Ge(111), with one H on each top Ge atom, after replacing 2.4 H per nm² by Br, removal of one surface atom as GeBr(g), 1.25 nm² cell by rev-vdW-DF2//r2SCAN+rVV10 (remark: not checked against measurements; an upper bound) -> lowest-energy removal cost among the sites examined, any ligands taken off the surface 4.18 eV
4H-SiC(0001):H (one H per top Si atom) following adsorption of 4.1 HF per square nanometre, removal of one surface atom as SiHF2(g), cell area 0.98 nm² by HSE06//r2SCAN+rVV10 (remark: not checked against measurements; a rebuilt layer, which a real surface needn't reach; an upper bound; on the hexagonally stacked one of this polytype's two terraces) -> lowest-energy removal cost among the sites examined, any ligands taken off the surface 3.89 eV
initially clean diamond(100)-(2×1) with symmetric dimers after adsorption of 2.0 Cl atoms per nm², removal of one surface atom as CCl(g), cell area 1.01 nm² by rev-vdW-DF2//r2SCAN+rVV10 (remark: not checked against measurements; an upper bound; its electronic state is in doubt; r2SCAN+rVV10's magnetism here may be an artefact) -> lowest-energy removal cost among the sites examined, any ligands taken off the surface 8.58 eV